First-principles data

1. Hg-doped InAs (F-43m, 2.8×10²⁰ cm⁻³, 1.56% of In sites substituted), periodic array of neutral dopants, at the undoped r2SCAN+rVV10 lattice, no spin-orbit coupling: r2SCAN (remark: not checked against measurements) calculated band gap of the undoped host 0.128 eV
2. Sn-doped InP (F-43m, 6.1×10²⁰ cm⁻³, 3.12% of P sites substituted), periodic array of neutral dopants, at the undoped r2SCAN+rVV10 lattice, no spin-orbit coupling: LAK on r2SCAN geometries (remark: not checked against measurements) calculated band gap of the undoped host 1.599 eV
3. BAs (F-43m) with 6.25% of the B atoms replaced by Sn (2.3×10²¹ cm⁻³), periodic array of neutral dopants, at the undoped r2SCAN lattice, no spin-orbit coupling: r2SCAN (remark: not checked against measurements) calculated band gap of the undoped host 1.364 eV
4. tantalum-doped cubic SrTiO₃ (space group Pm-3m), 12.5% Ti-site substitution, 2.1×10²¹ cm⁻³, periodic array of neutral dopants, at the undoped r2SCAN lattice, no spin-orbit coupling: HSE06 on r2SCAN geometries (remark: not checked against measurements) calculated band gap of the undoped host 3.307 eV
5. MgZnO2 (Pmc21) with F on 3.12% of the O sites (1.3×10²¹ cm⁻³), ordered alloy, periodic array of neutral dopants, site beside 2 Mg and 2 Zn, at the undoped r2SCAN lattice, site symmetry m, no spin-orbit coupling: HSE06 on r2SCAN geometries (remark: not checked against measurements) calculated band gap of the undoped host 3.844 eV
6. 2H-stacked MoSe₂ (P63/mmc) in which bromine substitutes for 2.08% of the selenium atoms (impurity density 6.7×10²⁰ cm⁻³), bulk layered crystal, periodic array of neutral dopants, at the undoped r2SCAN+rVV10 lattice, no spin-orbit coupling: r2SCAN on r2SCAN+rVV10 geometries (remark: not checked against measurements) calculated band gap of the undoped host 0.998 eV
7. chlorine-doped γ-InSe, R3m, with Cl substituting for 6.25% of the Se atoms (1.1×10²¹ /cm³), bulk layered crystal, periodic array of neutral dopants, site beside 3 In (in its layer's upper half, along z), at the undoped r2SCAN+rVV10 lattice, no spin-orbit coupling: HSE06 on r2SCAN+rVV10 geometries (remark: not checked against measurements) calculated band gap of the undoped host 1.119 eV